Simulation summary

the reaction Ni(CH3CH(CH3)NCHCHNC(CH3)CH3)(iPr-dad)* → Ni(iPr-dad)* + CH3CH(CH3)NCHCHNC(CH3)CH3* on Ni/Si-terminated NiSi(111), iPr-dad: 1,4-diisopropyl-1,4-diazabutadiene / harmonic transition-state theory on rev-vdW-DF2 (remark: this method missed its lab check on barriers; the surface itself rearranges; close to its periodic image, so may depend on the cell's size; the barrier may be far too high, as the path may not begin at the reactant's lowest pose; no saddle was found on the path) / log10 of the site-normalized backward rate constant in s⁻¹ at unit coverages, 300 °C -8.7
conversion of SiH* to H* + Si* on a δ-Ni₂Si(100) slab terminated by its Ni layer (bulk axes b < a < c) / harmonic transition-state theory on r2SCAN+rVV10//rev-vdW-DF2 (remark: the same calculation in rev-vdW-DF2 missed its lab check on barriers; the surface itself rearranges) / log10 of the site-normalized backward rate constant in s⁻¹ at unit coverages, 300 °C 12.2
step Ru(C₂H₅)Cl₃* + H* → RuCl₃* + C₂H₆* on RuAl(100) with Al termination / harmonic transition-state theory on r2SCAN+rVV10//rev-vdW-DF2 (remark: the same calculation in rev-vdW-DF2 missed its lab check on barriers; a bond is so stretched that an adsorbate may be little more than its pieces) / log10 of the site-normalized backward rate constant in s⁻¹ at unit coverages, 300 °C 10.0
dissociation of adsorbed BCl₂ into adsorbed BCl and Cl on Mo(321) / harmonic transition-state theory on optB88-vdW//rev-vdW-DF2 (remark: the same calculation in rev-vdW-DF2 missed its lab check on barriers; no saddle, as the path falls straight to the products; a reactant or product has no intact minimum) / log10 of the site-normalized backward rate constant in s⁻¹ at unit coverages, 300 °C -3.6
dissociation of adsorbed Al(CH₃)₃Cl into adsorbed Al(CH₃)₃ and Cl on Rh(211) / harmonic transition-state theory on r2SCAN+rVV10//rev-vdW-DF2 (remark: the same calculation in rev-vdW-DF2 missed its lab check on barriers; the saddle is mainly another motion than the bond's breaking; the slab's lower magnetic state isn't used; further bonds break past the saddle) / log10 of the site-normalized backward rate constant in s⁻¹ at unit coverages, 300 °C -0.7
cyclo[CH₂CH₂CH₂CH₂CHCH]* + * → cyclo[CH₂CH₂CH₂CHCHCH]* + H* over Ir(111) / harmonic transition-state theory on RPBE//rev-vdW-DF2 / log10 of the site-normalized backward rate constant in s⁻¹ at unit coverages, 300 °C 5.5 / log₁₀ of the surface reaction probability per collision from the gas phase at 300 °C -9.2
N₂H₄* + F* → NH₂NH* + HF* on the Mo/N-terminated β-Mo₂N(001) surface / harmonic transition-state theory on rev-vdW-DF2 (remark: this method missed its lab check on barriers) / log10 of the site-normalized backward rate constant in s⁻¹ at unit coverages, 300 °C 9.7
the reaction Ru(acac)2(CO)2* → Ru(acac)2(CO)* + CO* on Ru(0001), acac: acetylacetonate / harmonic transition-state theory on RPBE//rev-vdW-DF2 / log10 of the site-normalized backward rate constant in s⁻¹ at unit coverages, 300 °C 4.6 / log₁₀ of the surface reaction probability per collision from the gas phase at 300 °C -13.2
the reaction SiF3N(CH3)2* → SiF2N(CH3)2* + F* on Si-terminated tetragonal MoSi2(112) / harmonic transition-state theory on RPBE//rev-vdW-DF2 / log10 of the site-normalized backward rate constant in s⁻¹ at unit coverages, 300 °C -2.7 / log₁₀ of the surface reaction probability per collision from the gas phase at 300 °C -15.2
the reaction SiClN(C(CH3)(NCH3))(CH3)* → Me-amd* + SiCl* on Sc/Si-terminated ScSi(010) (axes c < a < b), Me-amd: N,N'-dimethylacetamidinate / harmonic transition-state theory on rev-vdW-DF2 (remark: this method missed its lab check on barriers; the program warned about an electronic state; a bond is so stretched that an adsorbate may be little more than its pieces; the barrier may be far too high, as the path may not begin at the reactant's lowest pose; no saddle was found on the path; further bonds break past the saddle) / log10 of the site-normalized backward rate constant in s⁻¹ at unit coverages, 300 °C -3.0
the reaction Al(MeCp)I* → AlI* + (MeCp)* on Al/Sc-terminated Al3Sc(111) / harmonic transition-state theory on rev-vdW-DF2 (remark: this method missed its lab check on barriers) / log10 of the site-normalized backward rate constant in s⁻¹ at unit coverages, 300 °C 7.0
surface reaction CH₃NH(ads) → CH₂NH(ads) + H(ads) on C49-TiSi₂(021) with Si termination (lattice parameters a < c < b) / harmonic transition-state theory on optB88-vdW//rev-vdW-DF2 (remark: the same calculation in rev-vdW-DF2 missed its lab check on barriers; the surface itself rearranges) / log10 of the site-normalized backward rate constant in s⁻¹ at unit coverages, 300 °C 4.8
elementary step Al(CH₃)₂F* + * → Al(CH₃)F* + CH₃* on W(110) / harmonic transition-state theory on r2SCAN+rVV10//rev-vdW-DF2 (remark: the same calculation in rev-vdW-DF2 missed its lab check on barriers; no saddle, as the path falls straight to the products) / log10 of the site-normalized backward rate constant in s⁻¹ at unit coverages, 300 °C 8.3 / log₁₀ of the surface reaction probability per collision from the gas phase at 300 °C 0.0
Al(C₂H₅)₂* + TiI₄* -> Al(C₂H₅)₂I* + TiI₃* on γ-TiAl(110) with Al termination / harmonic transition-state theory on r2SCAN+rVV10//rev-vdW-DF2 (remark: the same calculation in rev-vdW-DF2 missed its lab check on barriers; the saddle has no imaginary mode on a rigid slab; the energy of spin polarization is rev-vdW-DF2's; the program warned about an electronic state; close to its periodic image, so may depend on the cell's size; the slab's lower magnetic state isn't used; a reactant or product has no intact minimum) / log10 of the site-normalized backward rate constant in s⁻¹ at unit coverages, 300 °C 12.6
elementary step Al(CH₃)Br* + * → AlBr* + CH₃* on Al-terminated Al₃Ta(110) / harmonic transition-state theory on optB88-vdW//rev-vdW-DF2 (remark: the same calculation in rev-vdW-DF2 missed its lab check on barriers; the surface itself rearranges; the saddle has no imaginary mode on a rigid slab) / log10 of the site-normalized backward rate constant in s⁻¹ at unit coverages, 300 °C 11.6
reaction CH3C* → CH3* + C* on Si-terminated TiSi(210) (axes b < c < a) / harmonic transition-state theory on RPBE//rev-vdW-DF2 (remark: the surface itself rearranges) / log10 of the site-normalized backward rate constant in s⁻¹ at unit coverages, 300 °C 5.1